DFT results

crystal  system  method  remark  log10 of the desorption rate constant in s⁻¹ (200 °C)  log10 of the desorption rate constant in s⁻¹ (300 °C)  log10 of the desorption rate constant in s⁻¹ (400 °C)
WI3 on the (110) surface of tungsten  -  detailed balance with unit sticking on r2SCAN+rVV10//rev-vdW-DF2  the same calculation in rev-vdW-DF2 missed its lab check on binding energies; a bond is so stretched that an adsorbate may be little more than its pieces; some starts fell apart, so it may be short-lived  -62.5  -48.4  -38.5
CO(ads) on PtSi(011) (b < a < c setting) with outermost Si layer  -  detailed balance with unit sticking on RPBE//rev-vdW-DF2  the same calculation in rev-vdW-DF2 missed its lab check on binding energies  12.4  12.8  13.2
Ru(tmm)(CO)3 adsorbed on Ru(0001)  tmm: trimethylenemethane  detailed balance with unit sticking on rev-vdW-DF2  this method missed its lab check on binding energies; some starts fell apart, so it may be short-lived  -18.3  -12.0  -7.5
CH2NH adsorbed on the (110) facet of Al3Ti with Al as the terminating layer  -  detailed balance with unit sticking on optB88-vdW//rev-vdW-DF2  the same calculation in rev-vdW-DF2 missed its lab check on binding energies  1.0  3.9  5.9
NO on the (111) surface of copper  -  detailed balance with unit sticking on r2SCAN+rVV10//rev-vdW-DF2  the same calculation in rev-vdW-DF2 missed its lab check on binding energies  2.9  5.2  6.8
Rh(CH2CHCH2)(CO)2 on the (111) surface of rhodium  -  detailed balance with unit sticking on RPBE//rev-vdW-DF2  the same calculation in rev-vdW-DF2 missed its lab check on binding energies  1.7  4.6  6.6
AlCpCl2 adsorbed on Al/Ir-terminated IrAl(110)  -  detailed balance with unit sticking on optB88-vdW//rev-vdW-DF2  the same calculation in rev-vdW-DF2 missed its lab check on binding energies  -11.3  -5.9  -2.2
WOI4 adsorbed on Si-terminated t-WSi2(112)  -  detailed balance with unit sticking on RPBE//rev-vdW-DF2  the same calculation in rev-vdW-DF2 missed its lab check on binding energies; the surface itself rearranges; some starts fell apart, so it may be short-lived  -0.9  2.4  4.7
CpH on the Al/Co-terminated CoAl(110) surface  -  detailed balance with unit sticking on r2SCAN+rVV10//rev-vdW-DF2  the same calculation in rev-vdW-DF2 missed its lab check on binding energies; the slab's lower magnetic state isn't used  -6.6  -2.3  0.7
CH3C(CH3)NH(ads) on hex. MoSi2(10-11) (Si-term.)  -  detailed balance with unit sticking on optB88-vdW//rev-vdW-DF2  the same calculation in rev-vdW-DF2 missed its lab check on binding energies  -0.9  2.6  5.0
Al(CH3CH(CH2)CH3)2(acac)* on Al–Ni-terminated NiAl(110)  acac: acetylacetonate  detailed balance with unit sticking on rev-vdW-DF2  this method missed its lab check on binding energies  8.7  10.9  12.4
POF3 adsorbed on Mo(110)  -  detailed balance with unit sticking on rev-vdW-DF2  this method missed its lab check on binding energies  -1.9  1.3  3.5
SiH4 on the (111) surface of nickel  -  detailed balance with unit sticking on rev-vdW-DF2  this method missed its lab check on binding energies; some starts fell apart, so it may be short-lived  -5.1  -1.7  0.7
Cu(P(CH3)3)(acac) adsorbed on Al-terminated θ-CuAl2(001)  acac: acetylacetonate  detailed balance with unit sticking on rev-vdW-DF2  this method missed its lab check on binding energies; a bond is so stretched that an adsorbate may be little more than its pieces  -18.8  -12.0  -7.2
SiCl3N(CH3)2 adsorbed on Ni/Si-terminated NiSi(111)  -  detailed balance with unit sticking on optB88-vdW//rev-vdW-DF2  the same calculation in rev-vdW-DF2 missed its lab check on binding energies  10.7  12.0  12.9
SiBrCl3* on Si-terminated HfSi(210) (cell axes b < c < a)  -  detailed balance with unit sticking on optB88-vdW//rev-vdW-DF2  the same calculation in rev-vdW-DF2 missed its lab check on binding energies  8.3  9.6  10.5
H2 adsorbed on Al/Rh-terminated RhAl(110)  -  detailed balance with unit sticking on r2SCAN+rVV10//rev-vdW-DF2  the same calculation in rev-vdW-DF2 missed its lab check on binding energies  7.3  8.5  9.4
C2H4 on CsCl-type RuSi(110) terminated by both Ru and Si  -  detailed balance with unit sticking on rev-vdW-DF2  this method missed its lab check on binding energies  6.7  8.3  9.5
Mo(CO)6 bound to the (001) face of β-Mo2N terminated by both molybdenum and nitrogen  -  detailed balance with unit sticking on RPBE//rev-vdW-DF2  the same calculation in rev-vdW-DF2 missed its lab check on binding energies  9.7  11.5  12.6
CH3NH2 on the (0001) surface of cobalt  -  detailed balance with unit sticking on optB88-vdW//rev-vdW-DF2  the same calculation in rev-vdW-DF2 missed its lab check on binding energies  5.9  7.7  8.9
Co(tmeda)Cl2 adsorbed on Si-terminated CoSi2(111)  tmeda: tetramethylethylenediamine  detailed balance with unit sticking on optB88-vdW//rev-vdW-DF2  the same calculation in rev-vdW-DF2 missed its lab check on binding energies; some starts fell apart, so it may be short-lived  -2.9  0.6  3.1
SiH2Br2 adsorbate on a Si/Ti-terminated (131) slab of C54-type TiSi2 (bulk axes a < b < c)  -  detailed balance with unit sticking on RPBE//rev-vdW-DF2  the same calculation in rev-vdW-DF2 missed its lab check on binding energies; an adsorbate has partly split; some starts fell apart, so it may be short-lived  8.9  10.3  11.2
CH3CH2CH3 adsorbed on Si-terminated ZrSi2(021) (axes c < a < b)  -  detailed balance with unit sticking on rev-vdW-DF2  this method missed its lab check on binding energies  12.4  12.8  13.0
CH3 adsorbed on the nitrogen-terminated (10-11) face of epsilon-phase TaN  -  detailed balance with unit sticking on optB88-vdW//rev-vdW-DF2  the same calculation in rev-vdW-DF2 missed its lab check on binding energies  -12.6  -7.7  -4.2
AlCl2I adsorbed on the (110) facet of Al3Ta with Al as the terminating layer  -  detailed balance with unit sticking on r2SCAN+rVV10//rev-vdW-DF2  the same calculation in rev-vdW-DF2 missed its lab check on binding energies  -9.0  -4.5  -1.3
CH2CO on the (211) surface of iridium  -  detailed balance with unit sticking on optB88-vdW//rev-vdW-DF2  the same calculation in rev-vdW-DF2 missed its lab check on binding energies  -5.6  -1.8  0.9
Co(acac)2 adsorbed on Co/Si-terminated CoSi(100)  acac: acetylacetonate  detailed balance with unit sticking on r2SCAN+rVV10//rev-vdW-DF2  the same calculation in rev-vdW-DF2 missed its lab check on binding energies; may be bound too weakly, as this method favours another spin; the slab's lower magnetic state isn't used  -9.8  -4.7  -1.1
CO adsorbed on Si-terminated Mo5Si3(110)  -  detailed balance with unit sticking on rev-vdW-DF2  this method missed its lab check on binding energies  -1.0  1.9  3.9
SiF(CH3)3 on the (111) surface of platinum  -  detailed balance with unit sticking on optB88-vdW//rev-vdW-DF2  the same calculation in rev-vdW-DF2 missed its lab check on binding energies  9.3  10.3  11.0
C2H4/Ti5Si3(0001) with mixed Si/Ti termination  -  detailed balance with unit sticking on optB88-vdW//rev-vdW-DF2  the same calculation in rev-vdW-DF2 missed its lab check on binding energies; the program warned about an electronic state  -2.7  0.7  3.1